DFT results

* YBi7W2Te2O24 (space group No. 1): r2SCAN+U cell volume per atom 13.2 Å³/atom
* PbYIO6 (space group No. 163): G0W0@r2SCAN calculated G₀W₀ quasiparticle band gap 3.85 eV